{"formula": "Ti2GaN", "sg": "R3m", "case": "(11-20) surface, 8.9 Å film", "xc": "HSE06", "density of states within about 0.2 eV of the Fermi level [states/eV per atom]": 0.386}
{"formula": "ScPtCu", "sg": "I4mm, tetragonal", "xc": "MVS", "density of states within about 0.2 eV of the Fermi level [states/eV per atom]": 0.514, "mean Fermi velocity [10⁵ m/s]": 4.617}
{"formula": "Mg2Pd3As2", "sg": "C2/m", "case": "(100) surface, 9.5 Å film", "xc": "PBEsol", "remark": "doubtful", "density of states within about 0.2 eV of the Fermi level [states/eV per atom]": 0.498}
{"formula": "Zr2TiAl", "sg": "Fm-3m, cubic", "case": "(110) surface, film thickness 4.8 Å", "xc": "r2SCAN", "density of states within about 0.2 eV of the Fermi level [states/eV per atom]": 1.066, "spin polarisation near the Fermi level [%]": 18.91, "largest spin moment on one atom [μB]": 1.489}
{"formula": "BaSrRhGe", "sg": "R3m, rhombohedral", "case": "(11-20) surface, film thickness 6.5 Å", "xc": "r2SCAN", "density of states within about 0.2 eV of the Fermi level [states/eV per atom]": 0.775}
{"formula": "CoCu2Al4", "case": "(100) film, about 12 Å thick (on the ordered crystal's own axes), with In for the outermost Al", "xc": "PBEsol", "density of states within about 0.2 eV of the Fermi level [states/eV per atom]": 0.536}
{"formula": "Sr2PtAl", "sg": "R3m, rhombohedral", "xc": "r2SCAN", "density of states within about 0.2 eV of the Fermi level [states/eV per atom]": 0.771, "mean Fermi velocity [10⁵ m/s]": 4.499}
{"formula": "Sc3IrGa2Al3", "case": "(10-10)-oriented slab, ≈12-Å-thick layer, indices in the ordered crystal's lattice basis", "xc": "LDA", "density of states within about 0.2 eV of the Fermi level [states/eV per atom]": 0.685}